Computed values

Within r2SCAN+rVV10, the LaOBr(001)/WN(10$\bar{1}$0) interface (remark: an idealized interface; this method failed its lab check) is found to have an inverse interface capacitance with relaxed ions of 6.1 m²/F and an added equivalent oxide thickness with relaxed ions of 2.1 Å.